{"compound": "Ti2AlB6", "space_group": "P6/mmm", "method": "DFT-r2SCAN", "theoretical density [g/cm^3]": 4.07, "decomposition energy (negative if stable) [meV/atom]": 41, "cohesive energy per atom [eV per atom]": 6.29, "DOS at E_F [per eV per atom]": 0.16}
{"compound": "Ti2ReTc", "space_group": "Fm-3m", "method": "DFT-r2SCAN", "theoretical density [g/cm^3]": 10.61, "cohesive energy per atom [eV per atom]": 6.27, "DOS at E_F [per eV per atom]": 0.71}
{"compound": "TlKSe₂", "space_group": "I4̄m2, no. 119", "method": "r²SCAN+rVV10", "theoretical density [g/cm^3]": 5.56, "decomposition energy (negative if stable) [meV/atom]": 46, "cohesive energy per atom [eV per atom]": 2.93}
{"compound": "BaSi2B2O8", "space_group": "P-3", "method": "DFT-r2SCAN", "theoretical density [g/cm^3]": 3.61, "decomposition energy (negative if stable) [meV/atom]": 11, "cohesive energy per atom [eV per atom]": 6.56}
{"compound": "Cu₂N₂IBr", "space_group": "Pmn2₁, no. 31", "method": "DFT-r2SCAN", "theoretical density [g/cm^3]": 4.31, "decomposition energy (negative if stable) [meV/atom]": 7, "cohesive energy per atom [eV per atom]": 3.52}
{"compound": "Sc₂AgSe₄", "space_group": "Fd3̄m, no. 227", "method": "r²SCAN+rVV10", "theoretical density [g/cm^3]": 4.96, "decomposition energy (negative if stable) [meV/atom]": 71, "cohesive energy per atom [eV per atom]": 4.57, "DOS at E_F [per eV per atom]": 0.37}
{"compound": "Re₂SiC₂", "space_group": "I4/mmm, no. 139", "method": "DFT-r2SCAN", "theoretical density [g/cm^3]": 13.14, "decomposition energy (negative if stable) [meV/atom]": 742, "cohesive energy per atom [eV per atom]": 6.42, "DOS at E_F [per eV per atom]": 0.23}
{"compound": "LiBO₂", "space_group": "Pnma, no. 62", "method": "r²SCAN+rVV10", "theoretical density [g/cm^3]": 2.22, "decomposition energy (negative if stable) [meV/atom]": 102, "cohesive energy per atom [eV per atom]": 5.91, "measured": "LiBO2 (phase not stated): density = 2.18 g/cm³ (298 K, monoclinic)"}